First-principles data

With DFT-PBE, we obtain for IrPtGeSi (space group Pm) a formation energy of -0.58 eV/atom.
With DFT (LDA), we obtain for Ta₃Ge₂Si₄ (space group Fmm2) (remark: doubtful: it includes the strain energy of another functional's geometry) a formation energy of -0.39 eV/atom.
With PW91, we obtain for a 2D form of CaMg₂Br₆ (remark: doubtful: it includes the strain energy of another functional's geometry) a formation energy of -1.82 eV/atom.
Calculations on B₂NP (space group P6̄m2) with MACE-MPA-0 (machine-learned potential) (remark: doubtful: it includes the strain energy of another functional's geometry) yield a formation energy of 0.08 eV/atom.
Calculations on Hf₈N₅ (space group P4̄m2) with PET-OMat-S (machine-learned potential) yield a formation energy of -1.43 eV/atom.
Calculations on KCuTiN2 (space group P-4m2) with DFT-PBEsol yield a formation energy of -0.67 eV/atom.
With r2SCAN+D3(BJ)-ATM, we obtain for TaNbO₅ (space group P1) a formation energy of -2.93 eV/atom.
With DFT (LDA), we obtain for paraelectric LiNbO3 (space group R-3c) (remark: doubtful: it includes the strain energy of another functional's geometry) a formation energy of -2.88 eV/atom. In experiments on LiNbO3 (hexagonal, R3c), the formation enthalpy is -1365.2 kJ/mol (298 K).